methyl-terminated amorphous SiO2 with residual OH (2.8 Si-CH3 and 1.4 OH per nm²), a model of SiOCH, reaction CHO2* + H2 → HCOOH + H* at a full inhibitor layer of HCOOH (bound by HCOOH + OH* → CHO2* + H2O; 1.4 per nm²), 1.45 nm² periodic slab, gas held at 10 Pa by transition-state theory on rev-vdW-DF2//r2SCAN+rVV10 (remark: r2SCAN+rVV10 missed its lab check on layers' densities and losses; one patch of a glass that a learned potential made; the slab may have a lower form) => Arrhenius parameter Ea for the rate constant from the adsorbed state at 250 °C 1.78 eV, log k (base 10, k in s⁻¹) for the surface reaction from the adsorbed state at 250 °C -8.0, lg(k_rev/s⁻¹), T = 250 °C 2.2, decadic logarithm of the reaction probability per incident molecule at 250 °C -20.1